HSE06+D3(BJ) predicts that a 2D sheet of Hf$_3$Se$_2$ (space group I4/mmm) (1 layer) (remark: doubtful: it includes the strain energy of another functional's geometry) has a heat of formation of -0.9 eV/atom. SevenNet-l3i5 (machine-learned potential) predicts that Pd$_6$SnTe$_2$ (space group P$\bar{6}$2m) has a heat of formation of -0.4 eV/atom. SevenNet-0 (machine-learned potential) predicts that YTiGe (space group I4/mmm) has a heat of formation of -0.7 eV/atom. MACE-MPA-0 (machine-learned potential) predicts that CaCu$_3$Si$_4$O$_{12}$ (space group Im$\bar{3}$) has a heat of formation of -2.1 eV/atom. HSE gives Y$_4$AlGa$_3$O$_{12}$ (space group P$\bar{1}$) a heat of formation of -3.1 eV/atom. SCAN+rVV10 predicts that CsRbK$_2$Lu$_4$P$_4$O$_2$ (space group Amm2) (remark: doubtful: it includes the strain energy of another functional's geometry) has a heat of formation of -1.7 eV/atom. rMS-RPBEl gives Ag$_5$Se (space group P$\bar{6}$2m) (remark: doubtful: it includes the strain energy of another functional's geometry) a heat of formation of 0.1 eV/atom. GGA-PBEsol predicts that Y$_3$Sb$_2$Se (space group P$\bar{3}$m1) has a heat of formation of -1.4 eV/atom. LDA gives AgSbSe (space group Pnma) (remark: doubtful: it includes the strain energy of another functional's geometry) a heat of formation of 0.1 eV/atom. HSE gives Ga$_2$SiO$_5$ (space group Cmcm) (remark: doubtful: it includes the strain energy of another functional's geometry) a heat of formation of -2.2 eV/atom. GGA-PBEsol predicts that Rh$_2$AgZn$_3$ (space group Cmmm) has a heat of formation of -0.3 eV/atom. SevenNet-0 (machine-learned potential) gives Co8Mn3AlGa4 (space group Pm-3m) a heat of formation of -0.3 eV/atom. r2SCAN+SOC predicts that Au$_5$Ga$_2$Ge$_2$ (space group C2/m) (remark: doubtful: it includes the strain energy of another functional's geometry) has a heat of formation of 0.0 eV/atom. LDA gives a sheet of Zr2SeTe3 (space group Pm) (1 layer) (remark: doubtful: it includes the strain energy of another functional's geometry) a heat of formation of -0.9 eV/atom. MACE-MPA-0 (machine-learned potential) gives RbLi2AcBi2 (space group P-3m1) a heat of formation of -0.7 eV/atom. r²SCAN predicts that ZrTaNi$_4$ (space group F$\bar{4}$3m) has a heat of formation of -0.3 eV/atom. HSE predicts that Bi3AsSe3 (space group P21/m) has a heat of formation of -0.2 eV/atom. PET-MAD-S 1.6 (machine-learned potential) gives TiSiGe (space group P2/c) a heat of formation of -0.4 eV/atom. GGA-PBEsol predicts that GaAl$_2$PSb$_2$ (space group Cm) has a heat of formation of -0.2 eV/atom. r2SCAN+D3(BJ)-ATM gives Rb2AgRhCl6 (space group P-3m1) a heat of formation of -1.5 eV/atom. rVV10 gives ZrNbSe4 (space group P2/m) a heat of formation of -1.0 eV/atom. r²SCAN predicts that Mg$_2$LaZn$_2$Sn$_2$ (space group R$\bar{3}$m) has a heat of formation of -0.3 eV/atom. r2SCAN+D3(BJ) predicts that bismuth diselenide (space group C2/m) has a heat of formation of -0.3 eV/atom. revTPSS gives Cr$_2$Se$_2$ClI (space group Pmm2) (remark: doubtful: it includes the strain energy of another functional's geometry) a heat of formation of -0.7 eV/atom. SevenNet-l3i5 (machine-learned potential) predicts that Cr$_3$Ru (space group P4/mmm) (remark: doubtful: it relaxed to a cell whose proportions differ from the given one's by over 8%) has a heat of formation of 0.0 eV/atom. r²SCAN gives In$_5$NAsPSb$_2$ (space group Pm) (remark: doubtful: it includes the strain energy of another functional's geometry) a heat of formation of -0.1 eV/atom. LAK gives MgYCo$_2$Cu$_2$ (space group Imm2) (remark: doubtful: it includes the strain energy of another functional's geometry) a heat of formation of -0.1 eV/atom. SevenNet-l3i5 (machine-learned potential) predicts that CoCrP2 (space group P21/m) has a heat of formation of -0.6 eV/atom. GGA-PBEsol predicts that TiMo$_7$N$_8$ (space group P$\bar{6}$m2) has a heat of formation of -0.7 eV/atom. MACE-MPA-0+D3(BJ) (machine-learned potential) gives Cd2Hg4Se3S3 (space group P1) a heat of formation of -0.3 eV/atom. PET-OMat-S (machine-learned potential) predicts that V$_4$SbSe$_8$ (space group F$\bar{4}$3m) has a heat of formation of -0.6 eV/atom. mBEEF gives CaY$_2$Te$_3$ (space group Immm) (remark: doubtful: it includes the strain energy of another functional's geometry) a heat of formation of -1.5 eV/atom.